Calculated properties

InScZnO4 (indium scandium zinc oxide) (R3m, No. 160), -0.8% biaxial strain in the (11-20) plane | PBEsol | strain energy per atom 1.144 meV per atom | average in-plane stress (tensile positive) -1.610 GPa